Calculated properties

| Crystal | Symmetry | System | Functional | Remark | Result |
|---|---|---|---|---|---|
| 4H-SiC | P63mc | H_i-O_i pair, total magnetic moment 1 μB for q = 0 and 0 μB for q = -1, metastable configuration at q = 0 | DD-r2SCAN | one charge is never the lowest (negative U) | generalized coordinate change ΔQ, charge states 0/-1 0.80 amu^½ Å; maximum atomic displacement between charge states 0 and -1 0.25 Å |
| Rh (elemental rhodium) | Fm3̄m | substitutional Cl atom, supercell, N_sites = 108 | r2SCAN | - | q_Bader(Cl) -0.40 e; shortest Cl-Rh interatomic distance 2.43 Å; displacement of Cl from the ideal lattice site 0.39 Å; number of nearest neighbors of the Cl atom 7; relaxation volume 4.0 Å³; lowest principal component of the defect's elastic dipole 6.6 eV |
| InGaZnO4 | P2/m | vacancy of In next to interstitial H, with its cations ordered, on the In site with 6 O neighbours at a mean 2.19 Å, net spin 1 μB at charge -1 and 0 μB at charge -2 | HSE06 | - | (−1/−2) CTL above the VBM 1.27 eV; (−1/−2) CTL below the CBM 1.75 eV |
| magnesium oxide (MgO) | - | Al_Mg-Na_Mg pair, charge 0, atom: Al with 6 O at 1.94 to 2.01 Å, part of the defect | r2SCAN ΔSCF | such values missed their lab check, which had only other elements | Al 2p BE shift referenced to the aluminum-on-magnesium defect with charge +1 -0.42 eV; initial-state component of the Al 2p XPS chemical shift, referenced to aluminum substituting for magnesium in the +1 charge state -0.42 eV; Al 2p XPS shift due to final-state effects (referenced to aluminum substituting for magnesium in the +1 charge state) 0.00 eV |
| bare cubic zinc-blende ZnS(110) | - | etch step *Zn + *SH + HCl(g) → *Zn-Cl + H2S(g) (HCl turning SH into H2S; once the site has reacted with 1 HCl), 1.22 nm² slab cell | RPBE//r2SCAN+rVV10 | not checked against measurements; a barrierless path may exist; a better way to the gas may need less; a higher saddle may lie on the way | overall barrier height with desorption, max(Ej − Ei) for state j after state i 0.86 eV |
| a-In–Ga–Zn–O with cation ratio In:Ga:Zn = 3:1:1 | - | O atom (bonded to 2 In and 1 Zn; 3.30 Å from the defect) at interstitial H (charge -1; as H on metal; nearest metals In at 1.8 Å, In at 1.9 Å, In at 3.1 Å, In at 3.3 Å and Ga at 3.4 Å) | r2SCAN | such values missed their lab check; a learned potential made the glass; usually not the lowest form at this charge | C_Q (e²qQ/h) of ¹⁷O 3.34 MHz; quadrupolar asymmetry 0.24 |
| reaction Ru(EtCp)2* → Ru(cyclo[C(CHCH3)CHCHCHCH])(EtCp)* + H* on Ru(0001) precovered with 7.5 CO per nm² | - | slab cell with a surface area of 1.59 nm² | harmonic transition-state theory on rev-vdW-DF2 | this method missed its lab check on clean surfaces' barriers; may be too fast, as any rise to the separated fragments isn't counted | log10 of the forward rate constant in s⁻¹ at 200 °C 9.1; log10 of the forward rate constant in s⁻¹ at 300 °C 9.8; log10 of the forward rate constant in s⁻¹ at 400 °C 10.3 |
| niobium nitride (NbN) | Fm-3m | tensile loading in the [211] direction, uniaxial stress state | r2SCAN | in r2SCAN the structure is unstable, or nearly so, even before it's strained | elastic strain energy per atom under a tensile strain of 1% 0.7 meV atom⁻¹; elastic strain energy per atom under a tensile strain of 2.5% 4.6 meV atom⁻¹; elastic strain energy per atom under a tensile strain of 5% 18.8 meV atom⁻¹; elastic strain energy per atom under a tensile strain of 7.5% 40.8 meV atom⁻¹; elastic strain energy per atom under a tensile strain of 10% 67.9 meV atom⁻¹; elastic strain energy per atom under a tensile strain of 12.5% 97.3 meV atom⁻¹ |
| a-InZnO (In:Zn = 5:1) | - | 102 O atoms, quenched, defect-free, sample ID 7 | r2SCAN | such values missed their lab check; a learned potential made the glass | average magnitude of the ¹⁷O quadrupole coupling constant C_Q over all O atoms 2.93 MHz; average absolute ¹⁷O NQCC (C_Q) across the 30 sites bonded to 3 metal cations 4.29 MHz; average absolute ¹⁷O NQCC (C_Q) across the 72 sites bonded to 4 metal cations 2.37 MHz |
| gallium nitride (GaN) | - | B_Ga-P_N pair, charge 0, Cs symmetry, local vibrational mode: the 7th highest of 7, mostly of atoms other than the defect's B, in a phonon gap | r2SCAN | - | mode KE fraction on one P (1.96 Å from defect B) 0.50; modal KE fraction (nearby Ga, maximum of 3 values) 0.08; fractional contribution of a nearby gallium atom to the kinetic energy of the mode (2nd highest of 3 such contributions) 0.08; mode kinetic energy fraction on the defect B 0.08; modal KE fraction (nearby Ga, 3rd highest value of 3) 0.07; fractional contribution to the kinetic energy of the mode from one nitrogen atom located 1.65 Å from the defect boron 0.03 |
| a-GaZnO (Ga:Zn = 5:1) | - | O atom (of a hydroxyl; neighbours Ga at 2.03 Å (which has 5 O), Zn at 2.09 Å (5 O), Ga at 2.10 Å (4 O); H at 1.009 Å; 1.01 Å from the defect) at interstitial H (charge -1; as a hydroxyl; nearest metals Ga at 2.3 Å, Ga at 2.4 Å, Ga at 2.4 Å, Zn at 2.7 Å and Ga at 3.1 Å) | r2SCAN | not checked against measurements; a learned potential made the glass; metals trap two of the electrons; includes a lasting rearrangement of the glass; without the cell's charged background, about 0.2 eV higher per unit of positive charge; with the core hole its sign may differ | initial-state oxygen 1s core-electron binding energy minus its mean value in the film without defects 0.49 eV; initial-state O 1s core-level shift (CLS) from the same atom's binding energy in the pristine structure 0.88 eV |
| a-Si2N2O slab carrying 1.7 NH2, 3.4 OH and 3.4 NH per nm² of surface | - | etch step (*N)(*O)2Si(NH2) + HCl(g) → (*N)(*O)2SiCl + NH3(g) (HCl replacing NH2), central Si with r(Si–O) = 1.63, 1.64 Å and r(Si–N) = 1.71, 1.72 Å before reaction, scissile bond 1.71 Å, A_cell = 1.18 nm² | rev-vdW-DF2//r2SCAN+rVV10 | r2SCAN+rVV10 missed its lab check on barriers; a higher saddle may lie on the way; a proton is already shared or passed in the adsorbed state; its edge-sharing tetrahedra may be unusually reactive; one patch of a glass that a learned potential made; one site of one small amorphous model; the saddle covers only a later part of the step; the surface is metastable, as it has a lower form | activation barrier relative to the adsorbed reactants 0.57 eV |